Calculated properties

| formula | case | method | remark | interatomic distance between bonded C and H atoms [Å] | bond length d(C-C) [Å] | vertical distance above the highest heavy atom of the adsorbate-free surface [Å] |
|---|---|---|---|---|---|---|
| bare InAs(110) | C atom (in C2H5Zn; bonded to 3 H and C) of the adsorbed product of the step ZnEt2 → ZnEt* + Et*, coverage 0.64 per nm² | r2SCAN+rVV10 | the product may have lower forms | 1.09 | 1.53 | 3.2 |